First-principles data

At the LAK on r2SCAN geometries level, a Zn atom (bonded to 4 O at 1.87 to 2.03 Å) in a-InGaZnO₄ obtained at a quenching rate of 270 K ps⁻¹ (defect-free, quenched sample 1) (remark: such values missed their lab check; a learned potential made the glass) shows a ⁶⁷Zn quadrupole coupling constant (C_Q) of 22.3 MHz.